Simulation summary

HSE06 hybrid DFT predicts that Sn on Hf's site next to a vacancy of O in monoclinic HfO2 (P21/c) (charge +1, spin 1/2, on the O site with 3 Hf at a mean 2.08 Å, about C1 symmetry, nucleus: O with 3 Hf at 2.12 to 2.23 Å and 1 Sn at 2.27 Å, 2.27 Å from the atom with the most spin) (remark: this charge is never the stable one) has a net p spin on the atom (in its PAW sphere) of 0.033 electrons.
HSE06 hybrid DFT predicts that the N–B complex (N_O–B_Si) in α-quartz SiO2 (P3_221) (charge -1, spin 1/2, about C1 symmetry, nucleus: N with 1 B at 1.53 Å and 1 Si at 1.69 Å, part of the defect and with the most spin) has a net p spin on the atom (in its PAW sphere) of 0.545 electrons.